crystal & space group & system & functional & remark & result & measured \\
\hline
ordered CaCdSi0.25Ge0.75 & I4mm & - & MS0 & doubtful: it includes the strain energy of another functional's geometry & ΔEf -0.41 eV per atom & - \\
Sc2InN & R-3m & - & PBEsol & - & bulk modulus B 108 GPa & - \\
Ti2AgCuAl2 & P-6m2 & - & r2SCAN & - & cell volume per atom 15.6 Å^3/atom & - \\
Au3TaSe4 & P-43m & - & r2SCAN & without LO-TO splitting & highest optical phonon frequency at Γ 236 cm⁻¹ & - \\
LaIrAs & I41md & -1% biaxial strain in the (100) plane & PET-MAD-S 1.6 (machine-learned potential) & - & frequency of the lowest Γ-point optical mode (negative values denote imaginary frequencies) 33.10 cm⁻¹ & - \\
dimanganese arsenide & P4/nmm & +3% uniaxial strain along [100] & PBEsol & - & density of states N(E) averaged over approximately EF ± 0.2 eV 0.597 states/eV per atom; near-EF spin polarization -26.82 %; maximum spin magnetic moment on a single atom 2.891 μB; E_strained − E_unstrained 2.141 meV per atom; uniaxial tensile stress (negative in compression) 1.831 GPa & unstrained Mn2As (tetragonal, P4/nmm): ordered moment = 3.5 μB (for Mn, 290 K, Mn II site) \\
C40 vanadium disilicide & - & +2% biaxial strain in the (11-20) plane, other dimensions held & MACE-MPA-0 (machine-learned potential) & - & frequency of the lowest Γ-point optical mode (negative values denote imaginary frequencies) 180.8 cm⁻¹ & - \\
Sn2GeSe3 & P3m1 & +0.8% biaxial strain in the (11-20) plane & SOGGA11 & doubtful & E_strained − E_unstrained 0.870 meV per atom; half-trace of the in-plane stress tensor (compression negative) 0.801 GPa & - \\